Calculated properties

According to r2SCAN, with independent particles, SmCu3Fe4O12 (Im-3) has a film's extinction coefficient k at 365 nm of 1.52 and a film's refractive index n at 365 nm of 1.88.